First-principles data

At the DFT (PBEsol) level, BaPbS4Sn2 (#12) ((010)-plane biaxial strain: +1%) shows an energy relative to the unstrained cell of 1.241 meV/atom and a mean in-plane stress, positive in tension of 0.766 GPa.

At the WC level, AsGa6P5 (#156) (strained +6.75% in shear between [0001] and [1-100]) shows an energy relative to the unstrained cell of 11.55 meV/atom and a shear stress of 2.600 GPa.

According to PET-OMat-S+D3(BJ) (machine-learned potential), 19H-CSi ((10-10)-plane biaxial strain: -1%) has an energy relative to the unstrained cell of 3.662 meV/atom and a mean in-plane stress, positive in tension of -5.763 GPa.

At the DFT (PBE) level, MoO9W2 (#65) (-0.75% strain applied along the [010] axis) shows an energy relative to the unstrained cell of 1.027 meV/atom and a uniaxial stress, positive in tension of -2.555 GPa.

At the MACE-MPA-0 (machine-learned potential) level, Mg2SSe (#123) (+1.5% strain along the [110] axis, no transverse cell relaxation) shows an energy relative to the unstrained cell of 1.578 meV/atom and a uniaxial stress, positive in tension of 1.685 GPa.

At the DFT (PBE) level, Cd2SeTe2Zn (#156) ((10-10)-plane biaxial strain: +0.8%) (remark: doubtful: it includes the strain energy of another functional's geometry) shows an energy relative to the unstrained cell of -2.437 meV/atom.

At the MACE-MPA-0 (machine-learned potential) level, Co9Ta2W (#160) (+1.5% strain along the [0001] axis, no transverse cell relaxation) shows an energy relative to the unstrained cell of 3.399 meV/atom and a uniaxial stress, positive in tension of 5.930 GPa.

At the PET-MAD-S 1.6+D3(BJ) (machine-learned potential) level, a 2D slab of BiSb3Se2Te4 (biaxially strained in plane by +1%) shows an energy relative to the unstrained cell of 1.289 meV/atom and a mean in-plane stress, positive in tension of 0.674 N/m.